{"compound": "monoclinic HfO₂", "space_group": "P2₁/c, no. 14", "system": "(C_O–v_O) defect complex, on the O site with 3 Hf neighbours at a mean 2.08 Å and the O site with 3 Hf neighbours at a mean 2.08 Å, net spin 1 μB at charge +3 and 0 μB at charge +2, in a metastable form at charge +2", "method": "DFT (r2SCAN)", "remark": "it has rearranged away from the named sites; one charge is never the lowest (negative U); the host also self-traps holes; such values missed their lab check", "emission linewidth at 0 K for hole capture by the +2 charge state [eV]": 0.51}
{"compound": "cubic Y₂O₃", "system": "Si_Y, on the Y site with 6 O neighbours at a mean 2.28 Å, net spin 1 μB at charge 0 and 0 μB at charge -1, in a metastable form at charge -1", "method": "DD-r2SCAN", "remark": "one charge is never the lowest (negative U); a lower electronic state was found; the host also self-traps holes; such values missed their lab check", "emission linewidth at 0 K for hole capture by the -1 charge state [eV]": 0.49}
{"compound": "4H-SiC", "space_group": "P63mc", "system": "P on C's site next to interstitial C, on the quasi-cubic site of C, net spin 1 μB at charge +2 and 0 μB at charge +1, in a metastable form at charge +1", "method": "DFT (r2SCAN)", "remark": "the pair isn't bound at some charges; such values missed their lab check", "photoluminescence linewidth at 0 K for recombination of a conduction-band electron with the defect in charge state +2 [eV]": 0.31}
{"compound": "diamond cubic Si", "system": "(Bi_Si–Bi_Si) defect complex, net spin 0 μB at charge +2 and 1 μB at charge +1", "method": "DFT (r2SCAN)", "remark": "one charge is never the lowest (negative U); the pair isn't bound at some charges; depends on the cell's size; such values missed their lab check", "photoluminescence linewidth at 0 K for recombination of a conduction-band electron with the defect in charge state +2 [eV]": 0.04, "emission linewidth at 0 K for hole capture by the +1 charge state [eV]": 0.04}
{"compound": "α-Al2O3", "space_group": "R-3c", "system": "Li on Al's site, net spin 1 μB at charge -1 and 0 μB at charge -2", "method": "HISS", "remark": "such values missed their lab check", "photoluminescence linewidth at 0 K for recombination of a conduction-band electron with the defect in charge state -1 [eV]": 0.84}
{"compound": "wurtzite AlN", "system": "(Ca_Al–v_Al) defect complex, net spin 1 μB at charge -1 and 2 μB at charge -2, in a metastable form at charge -2", "method": "HISS", "remark": "the pair isn't bound at some charges; such values missed their lab check", "emission linewidth at 0 K for hole capture by the -2 charge state [eV]": 0.64}
{"compound": "anatase TiO2", "space_group": "I41/amd", "system": "vanadium (V, which isn't a vacancy) on Ti's site, net spin 1 μB at charge 0 and 2 μB at charge -1", "method": "DFT (r2SCAN)", "remark": "the host also self-traps holes; such values missed their lab check", "emission linewidth at 0 K for hole capture by the -1 charge state [eV]": 0.47}
{"compound": "monoclinic ZrO2", "space_group": "P21/c", "system": "Bi on Zr's site, net spin 0 μB at charge +1 and 1 μB at charge 0", "method": "HISS", "remark": "one charge is never the lowest (negative U); such values missed their lab check", "photoluminescence linewidth at 0 K for recombination of a conduction-band electron with the defect in charge state +1 [eV]": 0.69}
{"compound": "beta-Ga2O3", "space_group": "C2/m", "system": "Ir on Ga's site, on the Ga site with 6 O neighbours at a mean 2.00 Å, net spin 2 μB at charge +2 and 1 μB at charge +1", "method": "DD-r2SCAN", "remark": "such values missed their lab check", "photoluminescence linewidth at 0 K for recombination of a conduction-band electron with the defect in charge state +2 [eV]": 0.52}